Simulation summary

At the DFT (PBEsol) level, Ba2VO4 [I4/mmm] shows a density of states within about 0.2 eV of the Fermi level of 0.401 states/eV per atom, a spin polarisation near the Fermi level of 83.12 % and a largest spin moment on one atom of 0.582 μB.
According to optB86b-vdW, a (0001) film of TaNb2Co9 (about 12 Å thick (on the ordered crystal's own axes)) has a density of states within about 0.2 eV of the Fermi level of 1.031 states/eV per atom, a spin polarisation near the Fermi level of -26.09 % and a largest spin moment on one atom of 1.012 μB.
At the PBEsol+SOC level, the orthorhombic B1 N1 U1(1 0 0) surface [Cmcm] (t$_{film}$ = 7.1 Å) shows a density of states within about 0.2 eV of the Fermi level of 1.894 states/eV per atom.
At the HSE06 hybrid DFT level, a (10$\bar{1}$0) surface slab of intermetallic Sc$_2$Co$_3$Al (thickness: approx. 9 Å, indexing: ordered cell) shows a density of states within about 0.2 eV of the Fermi level of 0.405 states/eV per atom, a spin polarisation near the Fermi level of 15.38 % and a largest spin moment on one atom of 1.885 μB.
According to DFT (PBEsol), the tetragonal intermetallic Mg$_2$NbPd$_3$(1 0 1) surface [P4/mmm] (t$_{film}$ = 14.1 Å) has a density of states within about 0.2 eV of the Fermi level of 0.558 states/eV per atom.
According to mBEEF, MgHf2S4 [C2/m] has a density of states within about 0.2 eV of the Fermi level of 0.379 states/eV per atom.
According to LDA+SOC, the (311) surface of USi3 [Pm-3m] (12.0 Å film) has a density of states within about 0.2 eV of the Fermi level of 1.338 states/eV per atom.
According to HSE12s, the (10-11) surface of RuPt [R-3m] (7.0 Å film) has a density of states within about 0.2 eV of the Fermi level of 0.832 states/eV per atom.
According to HSEsol, the tetragonal intermetallic V$_3$Rh$_2$Pt(1 1 0) surface [P4/mmm] (t$_{film}$ = 3.8 Å) has a density of states within about 0.2 eV of the Fermi level of 0.873 states/eV per atom.
According to r2SCAN meta-GGA, a (110) film of Ag3CuAl2 (about 9 Å thick (on the ordered crystal's own axes), with Au for the outermost Ag) (remark: doubtful) has a density of states within about 0.2 eV of the Fermi level of 0.263 states/eV per atom.
At the vdW-DF-C09 level, tetragonal intermetallic Ta$_5$Rh$_4$Pd [P4/mmm] shows a density of states within about 0.2 eV of the Fermi level of 0.754 states/eV per atom.
According to HSE06 hybrid DFT, a (1 0 0)-oriented surface of tetragonal zirconium vanadium antimonide (ZrVSb) [I4/mmm] (t$_{film}$ = 8.0 Å) has a density of states within about 0.2 eV of the Fermi level of 0.445 states/eV per atom.
At the DFT (PBEsol) level, the layered LiMoO$_2$(10$\bar{1}$0) surface [R$\bar{3}$m] (t$_{film}$ = 6.4 Å) shows a density of states within about 0.2 eV of the Fermi level of 0.398 states/eV per atom.
At the vdW-DF level, a (1 1 0)-oriented surface of orthorhombic lanthanum cobalt platinum germanide (La$_2$CoPtGe$_4$) [Amm2] (t$_{film}$ = 7.6 Å) shows a density of states within about 0.2 eV of the Fermi level of 0.640 states/eV per atom, a spin polarisation near the Fermi level of -9.60 % and a largest spin moment on one atom of 0.724 μB.
At the HSE06 hybrid DFT level, a (100) surface slab of nickel germanide (Ni$_5$Ge) (ca. 11 Å thick, outermost nickel exchanged for palladium) shows a density of states within about 0.2 eV of the Fermi level of 0.313 states/eV per atom, a spin polarisation near the Fermi level of -18.34 % and a largest spin moment on one atom of 0.844 μB.
According to DFT-LDA, the tetragonal intermetallic Ti$_4$CuBi$_2$(1 0 1) surface [I4/mcm] (t$_{film}$ = 10.9 Å) has a density of states within about 0.2 eV of the Fermi level of 1.395 states/eV per atom.
According to DFT-LDA, the tetragonal Ag1 Cu1 O1 Te1(1 0 0) surface [P4/nmm] (t$_{film}$ = 7.5 Å) (remark: doubtful) has a density of states within about 0.2 eV of the Fermi level of 0.600 states/eV per atom.
At the DFT (PBEsol) level, the (10-10) surface of YNi2CuGa4 [R-3m] (5.8 Å film) shows a density of states within about 0.2 eV of the Fermi level of 0.460 states/eV per atom.
At the HSE06 hybrid DFT level, a (110) surface slab of intermetallic MgPd$_2$Cu (ca. 11 Å thick, outermost copper exchanged for manganese) shows a density of states within about 0.2 eV of the Fermi level of 0.236 states/eV per atom and a largest spin moment on one atom of 4.502 μB.
At the DFT-LDA level, the monoclinic intermetallic NiAu$_2$(0 0 1) surface [C2/m] (t$_{film}$ = 20.1 Å) shows a density of states within about 0.2 eV of the Fermi level of 0.906 states/eV per atom, a spin polarisation near the Fermi level of -37.43 % and a largest spin moment on one atom of 0.286 μB.
According to DFT (PBEsol), the tetragonal intermetallic Pt$_4$Au(1 0 0) surface [I4/m] (t$_{film}$ = 9.4 Å) has a density of states within about 0.2 eV of the Fermi level of 1.624 states/eV per atom.
According to HSE06 hybrid DFT, the monoclinic intermetallic Mo$_3$IrPt$_2$(1 0 0) surface [P2/m] (t$_{film}$ = 9.7 Å) has a density of states within about 0.2 eV of the Fermi level of 0.662 states/eV per atom.
According to HSE06 hybrid DFT, the tetragonal S1 Si1 Y2(1 0 0) surface [I4$_1$/amd] (t$_{film}$ = 11.2 Å) has a density of states within about 0.2 eV of the Fermi level of 0.124 states/eV per atom.
At the HSE06 hybrid DFT level, the tetragonal intermetallic Nb$_8$Au(1 0 0) surface [I4/mmm] (t$_{film}$ = 19.3 Å) shows a density of states within about 0.2 eV of the Fermi level of 0.812 states/eV per atom.
At the r2SCAN meta-GGA level, the (110) surface of ScZr4Cu [P4/mmm] (8.9 Å film) shows a density of states within about 0.2 eV of the Fermi level of 1.321 states/eV per atom.
According to r2SCAN meta-GGA, the monoclinic intermetallic Ir$_7$Rh$_3$(0 1 0) surface [C2/m] (t$_{film}$ = 5.7 Å) has a density of states within about 0.2 eV of the Fermi level of 1.315 states/eV per atom.
According to optB88-vdW, the trigonal intermetallic Ag$_2$Al$_7$(11$\bar{2}$0) surface [P$\bar{3}$1m] (t$_{film}$ = 10.2 Å) has a density of states within about 0.2 eV of the Fermi level of 0.329 states/eV per atom.
According to DFT (PBEsol), the tetragonal intermetallic Au$_8$Sn(0 0 1) surface [I4/mmm] (t$_{film}$ = 8.2 Å) (remark: doubtful) has a density of states within about 0.2 eV of the Fermi level of 0.277 states/eV per atom.
According to r2SCAN+SOC, the monoclinic intermetallic PdAg$_4$Sn(1 1 0) surface [C2/m] (t$_{film}$ = 7.6 Å) has a density of states within about 0.2 eV of the Fermi level of 0.334 states/eV per atom.
At the DFT (PBEsol) level, the monoclinic intermetallic Zr$_4$ZnIn(0 1 0) surface [C2/m] (t$_{film}$ = 7.8 Å) shows a density of states within about 0.2 eV of the Fermi level of 1.014 states/eV per atom.
According to DFT (PBEsol), the orthorhombic intermetallic Au$_3$In$_5$Sn(0 1 0) surface [Imm2] (t$_{film}$ = 13.9 Å) has a density of states within about 0.2 eV of the Fermi level of 0.393 states/eV per atom.
At the HSE12 level, the tetragonal intermetallic MoRh$_4$(1 1 0) surface [I4/m] (t$_{film}$ = 4.3 Å) shows a density of states within about 0.2 eV of the Fermi level of 0.623 states/eV per atom.